1. V_S–2F complex near the a-HfO2/monolayer MoS2 interface, located in the single layer of MoS2, 1.5 Å off interface #1: HISS (remark: one site in one model; the same calculation in HSE06 missed its lab check) transition level above valence band of monolayer MoS2 (0/-1) 1.32 eV